Computed values

cubic CoSi2 [Fm-3m], fluorite-type structure, under a constant hydrostatic pressure of 8 GPa, in shear on (001) along [110], other stresses relaxed, stress and strain counted from the hydrostatic state
functional: PBEsol
remark: not checked against measurements; in r2SCAN an instability sets in before the peak
ideal shear strength (ISS) taken as the first peak in true stress: 27.4 GPa
engineering shear strain γ at the ideal shear strength: 35 %

hydroxylated monoclinic ZrO2(-111), with 4.5 bridging OH per nm², reaction O-H* + MoCl5 → O-MoCl4* + HCl at a full inhibitor layer of butanethiol (bound by BuSH + OH* → C4H9S* + H2O; 3.0 per nm²), less one molecule per cell,, 1.33 nm² cell, gas at 10 Pa
functional: transition-state theory on HSE06-D3(BJ)//r2SCAN+rVV10
remark: not checked against measurements; from a constrained structure, not a true saddle; the true top may be higher; with estimated vibrations
base-10 logarithm of the unimolecular rate constant from the adsorbed state in s⁻¹ at 400 °C: 1.8

gas-phase dissociation PH2(NEtMe) → PH(NEtMe) + H
functional: ωB97M-V//ωB97X-D3(BJ)
remark: not checked against measurements
0 K bond dissociation energy: 3.13 eV

GaN capped with SiO2 on its polar surfaces, O atom (bonded to 1 Si at 1.56 Å and 1 Ga at 1.78 Å with an angle of 143°; 5.1 Å from the defect's centre; 1.7 Å into the amorphous SiO2 from the interface at the N face (000-1) of GaN) at interstitial H (charge -1; 3.7 Å into the amorphous SiO2 from the interface at the N face (000-1) of GaN) in a stack
functional: PBEsol ΔSCF on HSE06 geometries
remark: atoms' shifts narrowly missed their lab check; one small model of the interface
oxygen 1s binding energy minus its average over the interior of the amorphous SiO2 lacking the defect: -1.66 eV
initial-state contribution to the O 1s core-level shift relative to the mean line position inside defect-free amorphous SiO2: -0.92 eV
core-hole relaxation contribution to the O 1s chemical shift vs. the defect-free a-SiO2 interior average: -0.74 eV

gaseous In(iPr)3⁻, doublet, anion of: triisopropylindium
functional: ωB97X-D3(BJ)
q_Hirshfeld(In): 0.16 e
Hirshfeld charge on each isopropyl ligand: -0.38 e
Hirshfeld ρs(In): 0.69
Hirshfeld spin population on each isopropyl ligand: 0.11

Cl/Si(100)-(2×1) (1 ML, one Cl per dimer atom), N atom (in C2H6N; bonded to 2 C, and to Si of the surface; N-C 1.48 to 1.49 Å, N-surface Si 1.82 Å) of reacted Sn(NMe2)4 (split into C4H12Cl2N2Sn (with Cl2 from the slab, with no bond to the surface) and 2 × C2H6N (on Si)), surface concentration Γ = 0.85 nm⁻²
functional: r2SCAN ΔSCF on r2SCAN+rVV10 geometries
remark: its lab check passed, but had no case like this; other products may be lower
BE(N 1s) relative to E_vac of the surface prior to adsorption (single-line experimental calibration): 404.11 eV

the 180° domain wall on (10-10) in wurtzite Zn0.833Ca0.167O, the zigzag inversion boundary IDB*, one random arrangement of 216 sites
functional: LDA on r2SCAN+rVV10 geometries
remark: not checked against measurements; the path didn't fully converge
mean ΔEDW,mig (flat wall, single step): 219 mJ/m²

bixbyite In2O3 [Ia-3], P(O), charge +1, atom: O with 1 P at 1.70 Å and 2 In at 2.21 to 2.23 Å, 1.7 Å from the defect
functional: HSE06 ΔSCF on r2SCAN geometries
remark: such values missed their lab check
O 1s core-level shift (CLS) referenced to the ideal bulk crystal: 1.51 eV

non-crystalline Al2SiO5, reaction Si-O + NH3 → Si-NH2 + H-O of one molecule with one Si-O bond, one site chosen for a low-lying TS, bond length 1.57 Å, attacked Si neighbors: 4 O, leaving O neighbors: 1 Si + 1 Al, Si–O–Al angle: 147°
functional: r2SCAN on r2SCAN+rVV10 geometries
remark: not checked against measurements; a learned potential made the glass; other bonds change too; the search is unsure in glasses with a metal
pre-reactive complex energy relative to the separated reactants (free molecule and empty glass): -0.53 eV

interstitial H near the interface of pseudomorphic Si0.75Ge0.25 on Si(001), 8.3 Å into the Si0.75Ge0.25 from interface 1, bonded to 2 Si at charge +1, bonded to 1 Si at charge -1
functional: HSE06
remark: one site in one model
net spin magnetic moment in charge state +1: 0.00 μ_B
nearest-neighbor distance of the H atom, to Si, charge state +1: 1.591 Å
Q(H) from IAO analysis, charge state +1: -0.13 e

Co(0001) (clean surface), reaction CoCp2 → Co(C5H5)* + C5H5* (CoCp2 = bis(cyclopentadienyl)cobalt) at a full inhibitor layer of aniline (bound by aniline → C6H6N* + ½ H2; 2.0 per nm²), less one molecule per cell,, A = 1.47 nm², P = 10 Pa
functional: transition-state theory on optB88-vdW//r2SCAN+rVV10
remark: not checked against measurements; from a constrained structure, not a true saddle; with estimated vibrations
Arrhenius activation energy for reaction from the adsorbed state (250 °C): 0.71 eV
base-10 logarithm of the unimolecular rate constant from the adsorbed state in s⁻¹ at 250 °C: 4.4
lg(k_rev/s⁻¹), T = 250 °C: -3.9
log10 of the reaction probability per surface collision at 250 °C: -1.8

amorphous InGaZnO4 generated with a cooling rate of 3 K/ps, O atom (bonded to 2 In and 2 Zn at 1.96 to 2.33 Å), sample 3, generated by quenching, no defect introduced
functional: HSE06 on r2SCAN geometries
remark: such values missed their lab check; a learned potential made the glass; the sign means little, as η is near 1
¹⁷O C_Q: -2.40 MHz

CH2CO/Ru(10-11) adsorption system
functional: RPBE//rev-vdW-DF2
remark: the same calculation in rev-vdW-DF2 missed its lab check
chemisorption or physisorption energy (negative if bound): -1.50 eV
formation energy (gas-phase references: CH4, H2O, H2): 2.45 eV

amorphous In-Ga-Zn oxide (In:Ga:Zn = 3:1:1), O atom (neighbours Ga at 1.87 Å (which has 4 O), Zn at 1.92 Å (4 O), In at 2.10 Å (5 O), Zn at 2.31 Å (4 O)), defect-free, quenched sample 3, 1 eV broadening, energy scale calibrated to ZnO's measured peak
functional: r2SCAN with a full core hole
remark: such values missed their lab check; a learned potential made the glass
oxygen K-edge XAS onset (0.25 Mb cross-section threshold): 532.32 eV
center of gravity of the O K-edge absorption from 528 to 548 eV: 538.74 eV
X-ray absorption peak energy Ep (O K edge, 1st of 3 peaks): 534.9 eV
position of the 2nd of 3 oxygen K-edge absorption peaks: 537.4 eV
O K-edge XAS peak energy E_peak (3rd of 3): 547.1 eV

InN, substitutional vanadium on the indium site
functional: HSE06
remark: a further charge may be stable; this method missed its lab check
highest thermodynamically stable charge state: 2 e
lower limit of the stable charge states: 0.00 e

dissociative electron attachment to gas-phase SiO(OH) forming OH⁻ and SiO
functional: B2GP-PLYP-D3(BJ)//ωB97X-D3(BJ)
remark: not checked against measurements
thermochemical threshold at 0 K: 0.86 eV

an isolated pair of neutral P and La atoms, lowest electronic state found, head-on collision, by centre-of-mass energy
functional: scalar-relativistic PBE0
remark: not checked against measurements
apsis of the collision at 1 eV: 1.824 Å
apsis of the collision at 3 eV: 1.757 Å
apsis of the collision at 10 eV: 1.608 Å
apsis of the collision at 30 eV: 1.398 Å
apsis of the collision at 100 eV: 1.113 Å
apsis of the collision at 300 eV: 0.824 Å

monoclinic (P21/c) HfO2 with Nd on 12.5% of the cation sites and compensating vacancies on 3.12% of the O sites, stress-free, one quasi-random Hf28Nd4O62 cell
functional: r2SCAN+rVV10
⟨ε^S⟩, static relative permittivity: 17.8
minimum principal static dielectric constant (clamped, constant strain): 15.3
intermediate principal value of the clamped static dielectric tensor: 18.4
largest principal static dielectric constant at fixed strain: 19.8

the reaction SiH2F2* → SiH2F* + F* on Ir(211)
functional: optB88-vdW//rev-vdW-DF2
remark: not checked against measurements; a pose with a barely broken bond is lower
reaction energy with each species adsorbed separately: -0.02 eV

Si DB backed by three O atoms near the Si(001)/SiO2 interface, 3.1 Å into the amorphous SiO2 from interface 1, total charge 0, reaction: Si• + H2 → Si-H + H
functional: HISS
remark: one path at one site in one model; the products have a lower arrangement; the same calculation in HSE06 missed its lab check
energy change from the isolated neutral dangling bond and gaseous H2 to the final state: 0.18 eV

low-cristobalite SiO2(101) with 4.9 single silanol groups per square nanometre, reaction O-SiMe2(NMe2)* + H2O → O-SiMe(NMe2)(OH)* + CH4 (co-reactant's ligand exchange; following O-H* + SiMe2(NMe2)2 → O-SiMe2(NMe2)* + HNMe2; the grafted Si is bonded to one O of the surface), slab model with a 1.63 nm² lateral cell
functional: transition-state theory on rev-vdW-DF2//r2SCAN+rVV10
remark: r2SCAN+rVV10 missed its lab check on barriers; a higher saddle may lie on the way
log10 of the reaction rate per free site in s⁻¹ from the gas at 1 Torr and 100 °C: -19.5
log10 of the reaction rate per free site in s⁻¹ from the gas at 1 Torr and 200 °C: -15.0
log10 of the reaction rate per free site in s⁻¹ from the gas at 1 Torr and 300 °C: -12.0
log10 of the reaction rate per free site in s⁻¹ from the gas at 1 Torr and 400 °C: -9.9
log10 of the rate constant in s⁻¹ from the adsorbed state at 100 °C: -17.1
log10 of the rate constant in s⁻¹ from the adsorbed state at 200 °C: -10.8

gaseous dmae, name: 2-dimethylaminoethoxyl radical
functional: ωB97M-V//ωB97X-D3(BJ)
weight of O-centered 2p orbitals in the relaxed anion's excess-electron orbital: 78 %
weight of H-centered 1s orbitals in the relaxed anion's excess-electron orbital: 11 %
weight of C-centered 2p orbitals in the relaxed anion's excess-electron orbital: 6 %
RMS radius of the excess-electron orbital in the relaxed anion: 1.5 Å

hydrogenation of the surface acac ligand to Hacac* by CH3CH2OH*, leaving CH3CH2O*, on Mo(110), Hacac: acetylacetone (enol), acac: acetylacetonate
functional: RPBE//rev-vdW-DF2
remark: a lower minimum lies just before the saddle
reaction barrier referenced to the separately adsorbed reactants: 0.39 eV

solid Ba(diglyme)(C2H12B2N)2 (C2H12B2N has SMILES [BH3-][N+]([BH3-])(C)C), molecular crystal, space group Pnma, 4 formula units per primitive cell, hypothetical packing copied from the Ca analogue
functional: r2SCAN+rVV10//rev-vdW-DF2
remark: the same calculation in rev-vdW-DF2 missed its lab check on differences between like compounds
vibrationless sublimation energy Δ_subE at 0 K: 145.2 kJ/mol
sublimation enthalpy at 298 K from the static energy with a −2RT correction: 140.2 kJ/mol

amorphous In-Ga oxide (In:Ga = 3:1), Ga atom (bonded to 4 O; 2.79 Å from the defect) at interstitial H (charge -1; as a hydroxyl; nearest metals In at 2.7 Å, In at 2.7 Å, In at 2.7 Å, Ga at 2.8 Å and In at 3.2 Å)
functional: r²SCAN
remark: not checked against measurements; a learned potential made the glass; metals trap two of the electrons, and in HSE06 such forms are almost never as stable as charge +1; includes a lasting rearrangement of the glass; without the cell's charged background, about 0.2 eV higher per unit of positive charge; with the core hole its sign may differ
ΔEB(Ga 1s, initial state) with respect to the pristine-film Ga average: -0.14 eV
Ga 1s binding energy shift in the initial-state approximation, relative to the same atom without the defect: 0.23 eV

cubic C [Fd-3m], interstitial argon (Ar(i)) diffusion, path: the lowest for long-range travel, charge 0
functional: PBEsol
remark: the same calculation in r2SCAN missed its lab check
lowest eigenvalue of the saddle-point elastic dipole tensor relative to the orientation-averaged ground state (positive for lattice expansion): -32.0 eV
ΔP2 (ΔP1 ≤ ΔP2 ≤ ΔP3), principal values of the saddle-point elastic dipole minus the orientation-averaged ground-state dipole, positive = expansive: -10.9 eV
max. principal value of the migration dipole tensor, transition state minus orientational average of the ground state (> 0 for expansion): 51.6 eV

amorphous multicomponent oxide with In, Ga and Zn cations in a mole ratio of 1:1:2, O atom (bonded to 1 Ga and 2 Zn; 2.81 Å from the defect) at an O vacancy holding one H (charge -1; as H on metal; the missing O was bonded to 1 In, 1 Ga and 2 Zn; nearest metals Zn at 2.0 Å, Ga at 2.0 Å, In at 2.1 Å, Zn at 2.3 Å and Zn at 3.4 Å)
functional: LAK on r2SCAN geometries
remark: such values missed their lab check; a learned potential made the glass; it may ionize in a larger cell; metals trap two of the electrons, and in HSE06 such forms are almost never as stable as charge +1
¹⁷O C_Q: 4.49 MHz

amorphous InZnO_x (In/Zn = 2/1), In atom (bonded to 6 O; 3.28 Å from the defect) at interstitial H (charge +1; as a hydroxyl; nearest metals In at 2.4 Å, In at 2.7 Å, In at 2.8 Å, In at 2.9 Å and In at 3.3 Å)
functional: r²SCAN
remark: not checked against measurements; a learned potential made the glass; without the cell's charged background, about 0.2 eV higher per unit of positive charge; with the core hole its sign may differ
ΔEB(In 1s, initial state) with respect to the pristine-film In average: 0.11 eV
In 1s binding energy shift in the initial-state approximation, relative to the same atom without the defect: 0.10 eV

hydroxylated (0001) surface of α-Al2O3 with a bridging OH density of 15.3 nm⁻², C atom (in C5H5Mg; bonded to H, 2 C and Mg; one of 5 alike) of the adsorbed product of the step O-H* + MgCp2 → O-Mg(C5H5)* + CpH, surface concentration Γ = 0.73 nm⁻²
functional: r2SCAN ΔSCF on r2SCAN+rVV10 geometries
remark: its lab check passed, but had no case like this; the product may have lower forms
BE(C 1s) relative to E_vac of the surface prior to adsorption (single-line experimental calibration): 288.16 eV

initially bare RuAl(110), after adsorbing 16.0 O per nm², removal of one surface atom as RuO4(g), 1.00 nm² cell
functional: RPBE//r2SCAN+rVV10
remark: not checked against measurements; a rebuilt layer, which a real surface needn't reach; an upper bound; r2SCAN+rVV10's magnetism here may be an artefact
removal energy of the most easily removed site found, with surface species providing any ligands: 14.77 eV

H-covered Si(001)-2×1, with one Ge atom just under the site, reaction PH3(g) + H* → PH2* + H2(g) (exchange with a surface group; the two bonds swap partners) at a surface Si atom, 2.36 nm² cell
functional: r2SCAN+rVV10
change in activation energy on including ZPE, with the adsorbed state as the initial state: -0.09 eV
ZPE correction to the apparent activation barrier, measured from the separated reactants: -0.05 eV
ΔZPE_ads before reaction: 0.05 eV
ΔE_ZPE of the overall reaction, from separated reactants to separated products: -0.10 eV

V_O near the a-Al2O3/a-In3GaZn2O8 interface, site in the amorphous In3GaZn2O8 film, 6.8 Å off interface 1, bonds to 1 gallium, 1 indium and 2 zinc
functional: HISS
remark: one site in one model; a metastable level in HSE06; the glass itself may hold the carrier; includes a wider rearrangement of the stack; not converged with the cell's size; the same calculation in HSE06 missed its lab check
(+1/0) charge transition level above the a-In3GaZn2O8 VBM: 2.53 eV